an index that was given by hand gives TaRuSb (F-43m) (gap: HSE06, wavelength: 365, period: 100, width: 30, height: 150) (remark: with an index that was given by hand) a wire-grid transmittance at 365 nm of 58 %, a film's refractive index n at 365 nm of 4.02 and a film's extinction coefficient k at 365 nm of 2.49.